Calculated properties

Task: estimate the r2SCAN result for TaNb2VTe8 [R3m].
Answer: atomic volume 28.7 Å^3/atom

Task: estimate the r2SCAN result for ZrTi2O [Cmmm].
Answer: atomic volume 14.8 Å^3/atom